First-principles data

We ran harmonic transition-state theory on RPBE//rev-vdW-DF2 on the elementary step CH2CO* + * → CH2C* + O* on Rh(211) and found that its log10 of the forward rate coefficient in s⁻¹ at 200 °C is 7.1, its log10 of the forward rate coefficient in s⁻¹ at 300 °C is 8.1, its log10 of the forward rate coefficient in s⁻¹ at 400 °C is 8.9, its log10 of the site-normalized backward rate constant in s⁻¹ at unit coverages, 300 °C is 3.9 and its log10 of the reaction probability per gas-surface collision at 300 °C is -2.4. We ran harmonic transition-state theory on RPBE//rev-vdW-DF2 on the bond-breaking step CH3C(C)C(C)CH2* → CH2C(C)C(C)CH2* + H* on oxygen-precovered ruthenium (0001), 3.9 O nm⁻² (1.02 nm² of surface per periodic cell) (remark: the layer rearranges into a higher form than its reference, and a lower one may exist) and found that its log10 of the forward rate coefficient in s⁻¹ at 200 °C is 0.9, its log10 of the forward rate coefficient in s⁻¹ at 300 °C is 2.9, its log10 of the forward rate coefficient in s⁻¹ at 400 °C is 4.4 and its log10 of the site-normalized backward rate constant in s⁻¹ at unit coverages, 300 °C is 7.3. When the elementary step Al(CH3)2Cl* + * → Al(CH3)2* + Cl* on Mo(110) is calculated with harmonic transition-state theory on r²SCAN+rVV10//rev-vdW-DF2 (remark: the same calculation in rev-vdW-DF2 missed its lab check on barriers; it probably has a faster way to split), the log10 of the forward rate coefficient in s⁻¹ at 200 °C is 12.5, the log10 of the forward rate coefficient in s⁻¹ at 300 °C is 12.6, the log10 of the forward rate coefficient in s⁻¹ at 400 °C is 12.6, the log10 of the site-normalized backward rate constant in s⁻¹ at unit coverages, 300 °C is 8.3 and the log10 of the reaction probability per gas-surface collision at 300 °C is 0.0. We ran harmonic transition-state theory on r²SCAN+rVV10//rev-vdW-DF2 on the reaction Ir(CH2CHCH2)(CO)3* → Ir(CO)3* + CH2CHCH2* on Ir(211) (remark: the same calculation in rev-vdW-DF2 missed its lab check on barriers; it probably has a faster way to split) and found that its log10 of the forward rate coefficient in s⁻¹ at 200 °C is 9.5, its log10 of the forward rate coefficient in s⁻¹ at 300 °C is 10.1, its log10 of the forward rate coefficient in s⁻¹ at 400 °C is 10.6, its log10 of the site-normalized backward rate constant in s⁻¹ at unit coverages, 300 °C is -13.3 and its log10 of the reaction probability per gas-surface collision at 300 °C is 0.0. We ran harmonic transition-state theory on rev-vdW-DF2 on Al(CH3CH(CH2)CH3)2* + TaI5* → Al(CH3CH(CH2)CH3)2I* + TaI4* on the Al-terminated Al3Ta(110) surface (remark: this method missed its lab check on barriers; close to its periodic image, so may depend on the cell's size; a lower minimum lies just before the saddle) and found that its 200 °C forward rate constant per site at unit coverages, log10(k/s⁻¹) is 13.0, its 300 °C forward rate constant per site at unit coverages, log10(k/s⁻¹) is 13.1 and its 400 °C forward rate constant per site at unit coverages, log10(k/s⁻¹) is 13.0. When the reaction ScCp2Cl* + AlCl2* → ScCp2* + AlCl3* on Al/Sc-terminated Al3Sc(111) is calculated with harmonic transition-state theory on RPBE//rev-vdW-DF2, the 200 °C forward rate constant per site at unit coverages, log10(k/s⁻¹) is 5.6, the 300 °C forward rate constant per site at unit coverages, log10(k/s⁻¹) is 6.8, the 400 °C forward rate constant per site at unit coverages, log10(k/s⁻¹) is 7.7 and the log10 of the site-normalized backward rate constant in s⁻¹ at unit coverages, 300 °C is 12.8. We ran harmonic transition-state theory on rev-vdW-DF2 on dissociation of adsorbed AlH(CH3)2I into AlH(CH3)2* and I* on Al-terminated θ-CuAl2(001) (remark: this method missed its lab check on barriers) and found that its log10 of the forward rate coefficient in s⁻¹ at 200 °C is 12.3, its log10 of the forward rate coefficient in s⁻¹ at 300 °C is 12.3, its log10 of the forward rate coefficient in s⁻¹ at 400 °C is 12.2 and its log10 of the site-normalized backward rate constant in s⁻¹ at unit coverages, 300 °C is 11.6. When the reaction TaH(Cp)* → Ta(Cp)* + H* on N-terminated ε-TaN(10-11) is calculated with harmonic transition-state theory on RPBE//rev-vdW-DF2, the log10 of the forward rate coefficient in s⁻¹ at 200 °C is 7.9, the log10 of the forward rate coefficient in s⁻¹ at 300 °C is 8.9, the log10 of the forward rate coefficient in s⁻¹ at 400 °C is 9.6 and the log10 of the site-normalized backward rate constant in s⁻¹ at unit coverages, 300 °C is 9.4.